compound	case	functional	shortest C-Ru contact [Å]	QTAIM (Bader) atomic charge of the C solute [e]	volume of the Voronoi polyhedron around the C solute [Å3]
interstitially dissolved carbon at the asymmetric 64° boundary between (8 -9 1 12) and (3 2 -5 -18) facing planes in hcp ruthenium	stability rank 1 (of 106 sites, from the most stable down) by ML interatomic potential, 0.8 solute atoms per nm² of area	r2SCAN meta-GGA	2.04	-0.80	10.3